ωB97M-V//ωB97X-D3(BJ) run on electron-impact fragmentation of BiF2 gas into the cation BiF⁺ and the atomic anion F⁻ (remark: not checked against measurements) finished: thermodynamic energy threshold E_thr at 0 K = 8.82 eV
ωB97M-V//ωB97X-D3(BJ) run on the gas-phase dissociative electron attachment e⁻ + SiHMe → SiMe⁻ + H (remark: not checked against measurements) finished: thermodynamic energy threshold E_thr at 0 K = 2.56 eV
PBE0-D3(BJ)//ωB97X-D3(BJ) run on the gas-phase dissociative ionization e⁻ + CH2FCH2F → CH2F⁺ + CH2F + 2 e⁻, parent molecule: 1,2-difluoroethane finished: thermodynamic energy threshold E_thr at 0 K = 12.94 eV
B2GP-PLYP-D3(BJ)//ωB97X-D3(BJ) run on dissociative electron attachment to gas-phase AsO2I yielding O⁻ and AsOI (remark: not checked against measurements) finished: thermodynamic energy threshold E_thr at 0 K = 1.59 eV
B2GP-PLYP-D3(BJ)//ωB97X-D3(BJ) run on the gas-phase dissociative ionization e⁻ + SiPh(OMe) → SiPh + OCH3⁺ (rearranged) + 2 e⁻ (remark: not checked against measurements) finished: thermodynamic energy threshold E_thr at 0 K = 11.83 eV
ωB97M-V//ωB97X-D3(BJ) run on gas-phase dissociative ionization e⁻ + SiH3Me → SiH3 + CH3⁺ + 2 e⁻ (remark: not checked against measurements) finished: thermodynamic energy threshold E_thr at 0 K = 13.55 eV
CCSD(T)//ωB97X-D3(BJ) run on the gas-phase dissociative ionization e⁻ + BH(NH2)2 → B(NH2)2⁺ + H + 2 e⁻ (remark: not checked against measurements) finished: thermodynamic energy threshold E_thr at 0 K = 10.40 eV
r²SCAN-D4//ωB97X-D3(BJ) run on gas-phase dipolar dissociation e⁻ + Ni(C2H4) → C2H4⁺ + Ni⁻ + e⁻ (remark: not checked against measurements) finished: thermodynamic energy threshold E_thr at 0 K = 10.74 eV
r²SCAN-D4//ωB97X-D3(BJ) run on dissociative electron ionisation of an isolated AgO molecule (products: Ag, O⁺, 2 e⁻) (remark: not checked against measurements) finished: thermodynamic energy threshold E_thr at 0 K = 15.87 eV
ωB97M-V//ωB97X-D3(BJ) run on gas-phase dissociative electron attachment e⁻ + i-C4H10 → iPr⁻ + CH3, parent molecule: isobutane (remark: not checked against measurements) finished: thermodynamic energy threshold E_thr at 0 K = 3.98 eV
CCSD(T)//ωB97X-D3(BJ) run on dissociative electron ionisation of an isolated GeF3(OH) molecule into GeF3⁺, neutral OH and 2 outgoing electrons (remark: not checked against measurements) finished: thermodynamic energy threshold E_thr at 0 K = 14.59 eV
CCSD(T)//ωB97X-D3(BJ) run on gas-phase dissociative ionization e⁻ + NEtMe → CH3NCHCH3⁺ + H + 2 e⁻, parent molecule: ethylmethylaminyl radical (remark: not checked against measurements) finished: thermodynamic energy threshold E_thr at 0 K = 10.02 eV
CCSD(T)//ωB97X-D3(BJ) run on gas-phase dissociative electron attachment e⁻ + Ta(NtBu)H2 → Ta(NtBu)H⁻ + H (remark: not checked against measurements; spin-contaminated) finished: thermodynamic energy threshold E_thr at 0 K = 2.13 eV
CCSD(T)//ωB97X-D3(BJ) run on dissociative electron ionisation of an isolated ScCl2Br molecule into ScCl2⁺, atomic bromine and 2 outgoing electrons (remark: not checked against measurements) finished: thermodynamic energy threshold E_thr at 0 K = 11.69 eV
ωB97M-V//ωB97X-D3(BJ) run on gas-phase ion-pair formation e⁻ + SiMe(OEt) → Si(OEt)⁺ + CH3⁻ + e⁻ (remark: not checked against measurements) finished: thermodynamic energy threshold E_thr at 0 K = 9.07 eV
ωB97M-V//ωB97X-D3(BJ) run on gas-phase dissociative electron attachment e⁻ + As(OEt)3 → As(OEt)2 + OEt⁻ (remark: not checked against measurements) finished: thermodynamic energy threshold E_thr at 0 K = 1.71 eV
r²SCAN-D4//ωB97X-D3(BJ) run on gas-phase dissociative ionization e⁻ + AlCl(NMe2)2 → Al(NMe2)2⁺ + Cl + 2 e⁻ (remark: not checked against measurements) finished: thermodynamic energy threshold E_thr at 0 K = 11.56 eV
ωB97M-V//ωB97X-D3(BJ) run on the gas-phase dissociative ionization e⁻ + Al(NCO)3 → Al(NCO)2⁺ + NCO + 2 e⁻ (remark: not checked against measurements) finished: thermodynamic energy threshold E_thr at 0 K = 12.84 eV
ωB97M-V//ωB97X-D3(BJ) run on the gas-phase dissociative electron attachment e⁻ + Ru(C4H6)(CO)3 → Ru(C4H6)(CO)2⁻ + CO, ligand: butadiene (remark: not checked against measurements) finished: thermodynamic energy threshold E_thr at 0 K = 0.42 eV
CCSD(T)//ωB97X-D3(BJ) run on the gas-phase dissociative electron attachment e⁻ + InMe(OAc) → In(OAc) + CH3⁻ (remark: not checked against measurements) finished: thermodynamic energy threshold E_thr at 0 K = 0.63 eV
B2GP-PLYP-D3(BJ)//ωB97X-D3(BJ) run on O-loss channel forming Fe(OH)2⁻ in DEA to gaseous FeO(OH)2 (remark: not checked against measurements; spin-contaminated) finished: thermodynamic energy threshold E_thr at 0 K = 0.97 eV
B2GP-PLYP-D3(BJ)//ωB97X-D3(BJ) run on the gas-phase ion-pair formation e⁻ + CrO2F2 → CrO2F⁺ + F⁻ + e⁻ (remark: not checked against measurements) finished: thermodynamic energy threshold E_thr at 0 K = 11.63 eV
ωB97M-V//ωB97X-D3(BJ) run on dissociative (e,2e) reaction of gas-phase MoSF3 leading to neutral MoF3 and the S⁺ ion (remark: not checked against measurements) finished: thermodynamic energy threshold E_thr at 0 K = 14.01 eV
PBE0-D3(BJ)//ωB97X-D3(BJ) run on gas-phase ion-pair formation e⁻ + RuCp(SiH3)(CO)2 → Ru(SiH3)(CO)2⁺ (rearranged) + Cp⁻ + e⁻ (remark: not checked against measurements) finished: thermodynamic energy threshold E_thr at 0 K = 9.95 eV